zinc-blende ZnS (F-43m); PBEsol+U; computed bandgap 2.8 eV [measured: band gap 3.54 eV (β, 300 K)]
ZrTaC<sub>2</sub> (P4/mmm), -0.8% (001) biaxial strain; LDA; computed bandgap 0.0 eV
MoSSe, sheet, uniaxial strain ε<sub>xx</sub> = +2.4%, x ∥ shortest lattice vector; PBE (remark: doubtful); electron affinity (EA) 3.9 eV
MnPdCoNi<sub>5</sub> (Pmm2); PBEsol; net spin moment 1.0 μB per atom